thermal ALD of W on W(110) using W(CO)6 and H2 (doses: 10 Pa for 2 s then 100 Pa for 10 s, with 5 s purges) was studied in a mean-field microkinetic model on optB88-vdW//rev-vdW-DF2 (worse than guessing on published processes) (remark: this model missed its lab check; the model has no sink for the precursor's carbon, so any that stays limits growth; no growth of W, with solid WC favoured; that may be false, as this functional puts deposition too far uphill), where its net areal density of W atoms added per cycle at 100 °C equals 0.00 atoms/nm², its net areal density of W atoms added per cycle at 300 °C equals 0.00 atoms/nm² and its net areal density of W atoms added per cycle at 400 °C equals 0.00 atoms/nm².